Computed values

CuClI (No. 1), P1 order with 50% unlike pairs by LDA (remark: doubtful: it includes the strain energy of another functional's geometry) => energy relative to the P-1 order with 54% unlike pairs 15.91 meV/atom